DFT results

| Formula | Symmetry | Functional | Theoretical density [g/cc] | Average nearest-neighbour interatomic distance [Å] | Lattice constant a [Å] | Unit-cell edge length b [Å] | Unit cell dimension c [Å] | Average distance from the Ti site to its 10 nearest neighbors [Å] |
|---|---|---|---|---|---|---|---|---|
| Ti₃Ge₂Si₄ | C222, No. 21 | DFT (r2SCAN) | 5.076 | 2.572 | 4.774 | 8.284 | 6.637 | 2.702 |